Simulation summary

Q: What does PBEsol give for gallium-I (ε = +2.4% along [010], all other strain components zero) (remark: doubtful)?
A: The strain energy per atom is 4.324 meV/atom.

Task: estimate the PET-MAD-S 1.6 (machine-learned potential) result for FeNiB2 [#31] (sheared by +2.25% between the [001] and [010] axes).
Answer: strain energy per atom 1.345 meV/atom and τ 2.571 GPa

Task: estimate the EAM (force field) result for Fe3Pt2Ni3 [P4mm] (-4.5% uniaxial strain along [110], other dimensions held).
Answer: strain energy per atom 24.15 meV/atom and axial stress under uniaxial loading (tensile positive) -16.06 GPa

Task: estimate the SevenNet-0 (machine-learned potential) result for wurtzite MgO [P63mc] (+1.8% shear strain between [1-100] and [0001]).
Answer: strain energy per atom 0.611 meV/atom and τ 0.887 GPa

Task: estimate the CHGNet 0.3.0 (machine-learned potential) result for monoclinic aluminum niobate (-1% [001] uniaxial strain).
Answer: strain energy per atom 0.752 meV/atom and axial stress under uniaxial loading (tensile positive) -1.913 GPa

Task: estimate the PBEsol result for a 2D sheet of InGaSe2 (uniaxially strained by +3.2% along a shortest lattice vector, transverse dimensions unchanged).
Answer: strain energy per atom 6.280 meV/atom and uniaxial stress (tension positive) 1.777 N/m

Task: estimate the PBE+D3(BJ) result for Bi2Sb2S3Se3 [#160] (ε = +1.5% along [1-100], all other strain components zero).
Answer: strain energy per atom 1.546 meV/atom and axial stress under uniaxial loading (tensile positive) 1.308 GPa

Task: estimate the PET-OMAD-S (machine-learned potential) result for Cd2Sn4S3Se3 [#10] (+3% biaxial strain in (100), no Poisson relaxation).
Answer: strain energy per atom 16.04 meV/atom and average in-plane stress (σ_xx + σ_yy)/2 (tensile > 0) 3.373 GPa

Q: What does GFN1-xTB (tight binding) give for ruthenium (ε_biax = -1.5% in the (10-10) plane)?
A: The strain energy per atom is 9.439 meV/atom and the average in-plane stress (σ_xx + σ_yy)/2 (tensile > 0) is -7.970 GPa.

Task: estimate the PBE result for KAuS5 [#72] (sheared by +1.2% between the [010] and [001] axes).
Answer: strain energy per atom 0.047 meV/atom and τ 0.052 GPa

Q: What does RPBE give for a 2D sheet of cadmium fluoride (uniaxially strained by +1.6% along a shortest lattice vector)?
A: The strain energy per atom is 1.151 meV/atom and the uniaxial stress (tension positive) is 0.633 N/m.

Task: estimate the PBEsol result for In2Ga2PAs3 [#6] (ε_biax = -1.2% in the (001) plane).
Answer: strain energy per atom 3.017 meV/atom and average in-plane stress (σ_xx + σ_yy)/2 (tensile > 0) -1.589 GPa

Q: What does LDA give for SnGe3Se4 [Pm] (-1.5% biaxial strain in the (001) plane)?
A: The strain energy per atom is 3.584 meV/atom and the average in-plane stress (σ_xx + σ_yy)/2 (tensile > 0) is -1.640 GPa.

Task: estimate the PBE+D3(BJ) result for HgClI [#115] (sheared by +4.5% between the [100] and [001] axes).
Answer: strain energy per atom 0.680 meV/atom and τ 0.180 GPa

Q: What does PET-OMat-S (machine-learned potential) give for Ge3Si5 [#156] (sheared by +5.4% between the [1-100] and [11-20] axes)?
A: The strain energy per atom is 10.23 meV/atom and the τ is 2.843 GPa.

Task: estimate the PET-OMat-S (machine-learned potential) result for K5CuSb2 [#166] (ε_biax = +2.4% in the (0001) plane).
Answer: strain energy per atom 5.215 meV/atom and average in-plane stress (σ_xx + σ_yy)/2 (tensile > 0) 0.895 GPa

Task: estimate the MACE-MPA-0+D3(BJ) (machine-learned potential) result for W2SSe3 [#12] (+3% biaxial strain in (100), no Poisson relaxation).
Answer: strain energy per atom 27.04 meV/atom and average in-plane stress (σ_xx + σ_yy)/2 (tensile > 0) 6.816 GPa

Q: What does GFN1-xTB (tight binding) give for Al5PAs4 [#160] (+3% biaxial strain in (0001), no Poisson relaxation)?
A: The strain energy per atom is 17.87 meV/atom and the average in-plane stress (σ_xx + σ_yy)/2 (tensile > 0) is 4.077 GPa.

Q: What does PET-OMAD-S (machine-learned potential) give for a sheet of Hf2Se3Te (+1.6% biaxial strain in its plane)?
A: The strain energy per atom is 3.962 meV/atom and the average in-plane stress (tensile positive) is 0.960 N/m.

Task: estimate the PET-OMAD-S (machine-learned potential) result for YCoGa5 [#123] (ε_biax = +4.5% in the (001) plane).
Answer: strain energy per atom 32.76 meV/atom and average in-plane stress (σ_xx + σ_yy)/2 (tensile > 0) 6.192 GPa

Task: estimate the PET-OMAD-S+D3(BJ) (machine-learned potential) result for Li8HfO6 [R-3] (-2.4% biaxial strain in the (11-20) plane).
Answer: strain energy per atom 6.743 meV/atom and average in-plane stress (σ_xx + σ_yy)/2 (tensile > 0) -5.551 GPa

Q: What does PBEsol give for SiGe [P3m1] (+2.25% shear strain between [1-100] and [0001])?
A: The strain energy per atom is 1.581 meV/atom and the τ is 1.061 GPa.

Q: What does PBEsol give for Ba3In2O6 [#139] (ε = +2.4% along [001], all other strain components zero)?
A: The strain energy per atom is 4.146 meV/atom and the axial stress under uniaxial loading (tensile positive) is 3.528 GPa.

Task: estimate the PBE result for YZnGaO4 [#160] (ε_biax = -1.6% in the (10-10) plane).
Answer: strain energy per atom 4.442 meV/atom and average in-plane stress (σ_xx + σ_yy)/2 (tensile > 0) -3.529 GPa

Q: What does PET-OMAD-S+D3(BJ) (machine-learned potential) give for CdHg2SeTe2 [#156] (sheared by +5.4% between the [1-100] and [11-20] axes)?
A: The strain energy per atom is 3.956 meV/atom and the τ is 0.779 GPa.

Task: estimate the SevenNet-0 (machine-learned potential) result for orthorhombic PtSi [Pnma] (-1% biaxial strain in the (001) plane).
Answer: strain energy per atom 1.064 meV/atom and average in-plane stress (σ_xx + σ_yy)/2 (tensile > 0) -1.127 GPa

Task: estimate the r2SCAN result for TaNbO5 [Cm] (-2.25% biaxial strain in the (001) plane, other dimensions held) (remark: doubtful).
Answer: strain energy per atom 18.21 meV/atom

Task: estimate the PET-MAD-S 1.6 (machine-learned potential) result for Sn5Ge2Si3 [R3m] (+1.5% uniaxial strain along [0001]).
Answer: strain energy per atom 1.898 meV/atom and axial stress under uniaxial loading (tensile positive) 1.378 GPa

Q: What does SevenNet-0 (machine-learned potential) give for Fe4AsP [#99] (ε_biax = +1.2% in the (001) plane)?
A: The strain energy per atom is 1.783 meV/atom and the average in-plane stress (σ_xx + σ_yy)/2 (tensile > 0) is 1.908 GPa.

Task: estimate the r2SCAN result for In3PAsSb [#8] (+1.5% [100] uniaxial strain).
Answer: strain energy per atom 1.795 meV/atom and axial stress under uniaxial loading (tensile positive) 1.300 GPa

Q: What does PET-OMat-S (machine-learned potential) give for HgZnSeTe [#156] (ε_biax = +3% in the (11-20) plane)?
A: The strain energy per atom is 12.35 meV/atom and the average in-plane stress (σ_xx + σ_yy)/2 (tensile > 0) is 2.148 GPa.

Task: estimate the MACE-MPA-0+D3(BJ) (machine-learned potential) result for Ba2SrTi3O9 [#6] (+2.4% biaxial strain in (001), no Poisson relaxation).
Answer: strain energy per atom 13.25 meV/atom and average in-plane stress (σ_xx + σ_yy)/2 (tensile > 0) 6.377 GPa